First-principles data

compound  space group  system  functional  result
intermetallic Ba2AuIn3  Cm, #8  under biaxial strain of +3% in the (001) plane, other dimensions fixed  DFT-HSE06  theoretical bandgap 0.00 eV
zinc selenide (ZnSe)  P6422, #181  -  DFT-PBEsol  maximum phonon frequency at Γ (simulation cell) 236.9 cm^-1
AlB3SbAs3  Pm  -  PET-OMat-S (machine-learned potential)  lowest q = 0 optical phonon frequency ν_opt (minus sign if imaginary) 79.44 cm^-1
intermetallic In3Li  Pm-3m, #221  in the In3Ga lattice  HISS+SOC  theoretical bandgap 0.00 eV
intermetallic TiNbZn2  P4/mmm, #123  [100] axis strained uniaxially by +2%  SCAN  density of states within about 0.2 eV of the Fermi energy 0.608 states/eV per atom; average band velocity magnitude at EF 4.236 10⁵ m/s
intermetallic Ca2MgZn3  R-3m, #166  -  DFT-HSE06  lowest q = 0 optical phonon frequency ν_opt (minus sign if imaginary) 78.20 cm^-1
lithium lead antimonide (Li4PbSb2)  R-3m, #166  -  DFT-HSE06  mass per unit volume 5.063 g/cm3; ⟨dNN⟩ 2.837 Å; lattice constant a 4.737 Å; unit-cell parameter c 24.23 Å; mean bond length between the Pb site and its 14 nearest neighbours 3.318 Å
intermetallic SrNb2Au2  I4/mmm, #139  -  r²SCAN+SOC  density of states within about 0.2 eV of the Fermi energy 0.970 states/eV per atom